Computed values

r2SCAN run on Na3PdRh3O8 [R-3m] finished: calculated direct band gap = 0.93 eV
r2SCAN run on SrY4Si3O13 [P63] finished: nearest-neighbour Si–O distance = 1.61 Å, nearest-neighbour Y–O distance = 2.20 Å, nearest-neighbour Sr–O distance = 2.50 Å